crystal, case, functional, remark, energy change on ligand uptake [eV]
β-ZrF4(-111) slab, "reaction ZrCl* + F* + SiCl4(g) → ZrCl2* + SiFCl3(g) at a top Zr atom (originally bonded to 6 F), 1.80 nm² cell", r2SCAN+rVV10, not checked against measurements, -0.05
(01-12) surface of α-AlF3 at its pentacoordinate site, "reaction Al* + F* + CH3SH(g) → Al(SCH3)* + HF(g) at a top Al atom (originally bonded to 5 F), 1.92 nm² cell", ωB97M-V//r2SCAN+rVV10, not checked against measurements, 0.70